compound, space group, case, functional, remark, result
MoSeTe, P63mc, "nanosheet, 1-layer slab", rev-vdW-DF2, -, avg. NN distance rNN 2.605 Å; vertical height h between the lowest and highest atoms 3.483 Å; lattice parameter along the a axis 3.417 Å
Al2YGe2(11-20) surface, P-3m1, 4.2 Å thin film, LDA, -, D(E) averaged from about 0.2 eV below to about 0.2 eV above EF 0.474 states/eV per atom
TiVNbHfO8, Pmmm, -, MACE-MPA-0 (machine-learned potential), -, modulus of rigidity (Hill average) 87.76 GPa; Young's modulus (Voigt–Reuss–Hill average) 228.5 GPa; ω_max(Γ) of the simulation cell 735.4 cm-1
ordered Ge0.5Si0.5C(11-20) surface, R3m, 9.5 Å thin film, LDA, doubtful: it includes the strain energy of another functional's geometry, surface energy γ 2.16 J m-2